First-principles data

SiOCH, modeled as methylated amorphous SiO2 with 2.8 Si-CH3 and 1.4 OH per nm², reaction Ru(PhEt)(Et-chd) → Ru(PhEt)* + Et-chd (Ru(PhEt)(Et-chd) = (1-ethyl-1,4-cyclohexadiene)(ethylbenzene)ruthenium) at a full inhibitor layer of bis(dimethylamino)dimethylsilane (bound by SiMe2(NMe2)2 + H* → SiC4H12N* + C2H7N; 0.7 per nm²), 1.45 nm² periodic slab model
functional: HSE06-D3(BJ)//r2SCAN+rVV10
remark: not checked against measurements; a spectator ligand has slipped on or left its metal; one patch of a glass that a learned potential made; the slab may have a lower form
reaction energy between isolated reactants and isolated products: 3.14 eV

gaseous GeCl2I2, name: dichlorodiiodogermane
functional: ωB97M-V//ωB97X-D3(BJ)
vertical ionization energy: 9.90 eV

amorphous In-Ga-O with In:Ga = 3:1, O atom (bonded to 4 In at 2.13 to 2.31 Å), pristine, quenched model 3
functional: r²SCAN
remark: such values missed their lab check; a learned potential made the glass
¹⁷O NMR quadrupolar coupling parameter C_Q: 2.76 MHz
quadrupole asymmetry parameter η: 0.27

polar orthorhombic (Pca21) ZrO2 with Ge on 12.5% of the cation sites, with the dopants filling adjacent cation planes in turn, normal to the polar phase's a axis, stress-free, Zr28Ge4O64 cell, single domain, axis 1 the long one and 3 along the polarization as counted from fluorite
functional: HSE06
remark: not checked against measurements
stiffness tensor element c44: 88 GPa
stiffness tensor element c55: 65 GPa
stiffness tensor element c66: 106 GPa